Compound; Space group; System; Functional; Volume per atom [Å³ per atom]
orthorhombic TaRhTe4; Pmn2_1; -; r2SCAN+rVV10; 26.6
InAlN (In fraction 0.75); P6_3mc; chemically disordered alloy; r2SCAN; 14.1